DFT results

compound; symmetry; system; functional; remark; ΔE_f [eV]
CaPdO3; Cmcm, No. 63; neutral Ca vacancy defect, 30-atom cell, from the pure elements; optB86b-vdW; doubtful: it includes the strain energy of another functional's geometry; 8.27
Li2BiSbTe4; P2/m, No. 10; neutral F at an interstitial site, 32-atom cell, from the pure elements; HSE06; doubtful: it includes the strain energy of another functional's geometry; -2.17